{"formula": "Si(111)(2×2) + 11.7 I/nm², adsorbed on the bare adatom–rest-atom surface", "case": "reaction I(g) → I(surface), 1.53 nm² cell", "xc": "RPBE//r2SCAN+rVV10", "remark": "r2SCAN+rVV10 missed its lab check on metals; a rebuilt layer, which a real surface needn't reach", "mean differential reaction energy over the range from zero to this coverage [eV]": -1.69}
{"formula": "gaseous Si(nPr)(OMe)", "case": "name: methoxo(propyl)silicon", "xc": "G0W0@ωB97X-D3(BJ)//ωB97X-D3(BJ)", "electron binding energy of occupied level 1, numbered downward from the highest with degenerate levels taken together [eV]": 8.3, "electron binding energy of occupied level 2, numbered downward from the highest with degenerate levels taken together [eV]": 11.4, "electron binding energy of occupied level 3, numbered downward from the highest with degenerate levels taken together [eV]": 11.5, "electron binding energy of occupied level 4, numbered downward from the highest with degenerate levels taken together [eV]": 12.2, "electron binding energy of occupied level 5, numbered downward from the highest with degenerate levels taken together [eV]": 12.2, "electron binding energy of occupied level 6, numbered downward from the highest with degenerate levels taken together [eV]": 12.7}
{"formula": "Si3N4/Al0.25Ga0.75N stack with interfaces on the polar Al0.25Ga0.75N faces", "case": "interstitial H (charge -1; 5.4 Å into the amorphous Si3N4 from the interface at the N face (000-1) of Al0.25Ga0.75N; nearest its centre are H at 0.0 Å, Si at 1.4 Å and H at 1.7 Å) in a stack", "xc": "PBEsol on HSE06 geometries", "remark": "atoms' shifts narrowly missed their lab check; one small model of the interface; includes a wider rearrangement of the stack", "change in initial-state Si 2p binding energy caused by the defect at one atom 2.5 Å from its centre [eV]": -0.39, "change in initial-state N 1s binding energy caused by the defect at one atom 2.6 Å from its centre [eV]": -0.25, "change in initial-state Si 2p binding energy caused by the defect at one atom 2.7 Å from its centre [eV]": -0.51, "change in initial-state Si 2p binding energy caused by the defect at one atom 2.8 Å from its centre [eV]": -0.22, "initial-state N 1s BE shift due to the defect for the atom with the lower of 2 distinct values 3.0 Å from its center [eV]": -0.18, "defect-induced chemical shift of the nitrogen 1s binding energy (initial state, one atom, higher-valued of 2 environments at 3.0 Å from the defect centre) [eV]": 1.33}
{"formula": "amorphous gallium zinc oxide with an atomic Ga:Zn ratio of 1:1", "case": "Ga atom (bonded to 4 O at 1.83 to 1.87 Å), defect-free, quenched sample 8", "xc": "r2SCAN with semicore states", "remark": "such values missed their lab check; a learned potential made the glass", "C_Q (e²qQ/h) of ⁷¹Ga [MHz]": 21.5}